Crystal & Symmetry & Method & Result \\
\hline
Sr2ZnO2BrCl & I4mm & DFT (r2SCAN) & shortest Zn–O bond length 2.04 Å; shortest Sr–O bond length 2.59 Å; shortest Zn–Cl bond length 2.71 Å; shortest Zn–Br bond length 3.04 Å \\
orthorhombic KIO$_{2}$Cl$_{2}$ & Cmcm, #63 & r2SCAN+rVV10 & principal component of the electric field gradient at the potassium site 3.24 ×10²¹ V/m²; η$_{Q}$(K) 0.51; magnitude of the K quadrupole coupling constant 4.72 MHz; highest K NQR frequency 2.46 MHz; principal component of the electric field gradient at the iodine site -53.7 ×10²¹ V/m²; η$_{Q}$(I) 0.45 \\
KNaNpO3 & P21/m & r2SCAN+U & shortest Np–O bond length 2.08 Å; shortest Na–O bond length 2.38 Å; shortest K–O bond length 2.63 Å \\
tetragonal ThCoGeN & P4/nmm, #129 & DFT (r2SCAN) & net magnetic moment μ 0.00 μB per atom \\
Fe5Rh6Zn & Immm & DFT (r2SCAN) & plasma frequency 4.71 eV; RMS Fermi velocity 4.43 ×10⁵ m/s; ρλ 15.7 ×10⁻¹⁶ Ω m²; lowest Drude plasma frequency 4.62 eV; maximum plasma energy ħω_p 4.84 eV; ρ$_{0λ}$ along the best axis 13.5 ×10⁻¹⁶ Ω m² \\
monoclinic double perovskite Lu$_{2}$NiMnO$_{6}$ & - & r2SCAN+U shifted to the HSE06 gap & n (λ = 589 nm, E at 16° to c) 2.40; refractive index at 589 nm in a direction 18° from the a axis 2.42; refractive index n$_{b}$ at 589 nm 2.46 \\
hexagonal Y$_{6}$CuSb$_{2}$ & P-62m, #189 & r2SCAN+rVV10 & total DOS at the Fermi energy calculated with SOC 0.64 per eV per atom \\
cubic K$_{2}$LiCdF$_{6}$ & Fm-3m, #225 & DFT (r2SCAN) & plasma frequency 1.07 eV; RMS Fermi velocity 1.18 ×10⁵ m/s; ρλ 55.6 ×10⁻¹⁶ Ω m²; current spin polarization -100 % \\
monoclinic Cs$_{3}$CePm$_{2}$S$_{6}$ & C2/m, #12 & r2SCAN+rVV10 & cell volume per atom 30.7 Å³ per atom \\
cubic Ba$_{2}$CdUO$_{6}$ & Fm-3m, #225 & DFT (r2SCAN) & average net Bader charge per Ba atom 1.62 e; average net Bader charge per Cd atom 1.34 e; average net Bader charge per U atom 2.90 e; average net Bader charge per O atom -1.25 e \\
orthorhombic ordered Pd$_{2}$Sb$_{0.5}$As$_{0.5}$ & Cmc2$_{1}$, #36 & hybrid DFT (HSE06) & calculated electronic band gap E$_{g}$ with SOC included 0.00 eV \\
hexagonal Ce$_{3}$Au$_{2}$Sb$_{3}$ & P6$_{3}$/mmc, #194 & r2SCAN+rVV10 & cell volume per atom 27.9 Å³ per atom \\